Simulation summary

Task: estimate the r²SCAN result for EuMnNH<sub>2</sub> (P4/mmm, #123).
Answer: resistivity times mean free path along worst axis 148 ×10⁻¹⁶ Ω m²

Task: estimate the r2SCAN+rVV10 result for NaInSnSe<sub>4</sub> (I-4, #82).
Answer: hole mass (in the ab plane) 2.3 m_e and hole mass (along c) 1.4 m_e